Calculated properties

bond scission in a free Fe(CO)₃(PF₃) molecule to form Fe(CO)₂(PF₃) and CO was studied in B2GP-PLYP-D3(BJ)//ωB97X-D3(BJ) (remark: not checked against measurements; the double hybrid and the other functionals disagree; a ground state's spin is unsure; spin-contaminated), where its bond dissociation energy at 0 K equals 2.65 eV.
bond scission in a free W(PF₃)₄ molecule to form W(PF₃)₃ and PF₃ was studied in ωB97M-V//ωB97X-D3(BJ) (remark: not checked against measurements), where its bond dissociation energy at 0 K equals 1.76 eV.
Within r2SCAN-D4//ωB97X-D3(BJ), the gas-phase dissociation Co(CO)(NO)(PMe3) → Co(CO)(NO) + PMe3 (remark: not checked against measurements) is found to have a bond dissociation energy at 0 K of 1.93 eV.
Within ωB97M-V//ωB97X-D3(BJ), the gas-phase dissociation CrO2(OH)(OtBu) → CrO2(OH) + OtBu (remark: not checked against measurements; the double hybrid and the other functionals disagree) is found to have a bond dissociation energy at 0 K of 2.91 eV.
the gas-phase dissociation MnCp(CO)(SMe2) → Mn(CO)(SMe2) + Cp was studied in PBE0-D3(BJ)//ωB97X-D3(BJ) (remark: not checked against measurements), where its bond dissociation energy at 0 K equals 3.53 eV.
the gas-phase dissociation SiCl2(NHtBu) → SiCl(NHtBu) + Cl was studied in CCSD(T)//ωB97X-D3(BJ) (remark: not checked against measurements), where its bond dissociation energy at 0 K equals 2.62 eV.
the gas-phase dissociation BMe2(SiMe3) → BMe(SiMe3) + CH3 was studied in PBE0-D3(BJ)//ωB97X-D3(BJ) (remark: not checked against measurements), where its bond dissociation energy at 0 K equals 4.13 eV.
the gas-phase dissociation MnCp(CO)(CNMe) → MnCp(CNMe) + CO (CNMe: methyl isocyanide) was studied in B2GP-PLYP-D3(BJ)//ωB97X-D3(BJ) (remark: not checked against measurements; a ground state's spin is unsure; spin-contaminated), where its bond dissociation energy at 0 K equals 0.89 eV.
the gas-phase dissociation VPhCl3 → VPhCl2 + Cl was studied in ωB97M-V//ωB97X-D3(BJ) (remark: not checked against measurements), where its bond dissociation energy at 0 K equals 3.20 eV.
the gas-phase dissociation GeMe3(NCO) → GeMe3 + NCO was studied in CCSD(T)//ωB97X-D3(BJ) (remark: not checked against measurements), where its bond dissociation energy at 0 K equals 4.63 eV.
bond scission in a free Nb(NH₂)₅ molecule to form Nb(NH₂)₄ and NH₂ was studied in CCSD(T)//ωB97X-D3(BJ) (remark: not checked against measurements), where its bond dissociation energy at 0 K equals 2.86 eV.
the gas-phase dissociation NbCl5(NHMe2) → NbCl5 + HNMe2 was studied in PBE0-D3(BJ)//ωB97X-D3(BJ) (remark: not checked against measurements), where its bond dissociation energy at 0 K equals 1.16 eV.
the gas-phase dissociation OsCp2 → OsCp + Cp was studied in CCSD(T)//ωB97X-D3(BJ) (remark: not checked against measurements; a structure keeps a stray imaginary mode), where its bond dissociation energy at 0 K equals 6.68 eV.
the gas-phase dissociation La(SiMe3)Cl2 → La(SiMe3)Cl + Cl was studied in CCSD(T)//ωB97X-D3(BJ) (remark: not checked against measurements), where its bond dissociation energy at 0 K equals 5.49 eV.
Within B2GP-PLYP-D3(BJ)//ωB97X-D3(BJ), the gas-phase dissociation Ti(OMe)4(OMe2) → Ti(OMe)3(OMe2) + OCH3 (remark: not checked against measurements) is found to have a bond dissociation energy at 0 K of 4.09 eV.
the gas-phase dissociation TiCl4(AsH3) → TiCl4 + AsH3 was studied in CCSD(T)//ωB97X-D3(BJ) (remark: not checked against measurements; some of this molecule's thresholds have a large triples correction), where its bond dissociation energy at 0 K equals 0.02 eV.